Compound, Space group, Theory, Remark, Intrinsic resistivity at 300 K [μΩ-cm]
Ba₂Zn₂SiGe, #187, DFT-r2SCAN, doubtful, 65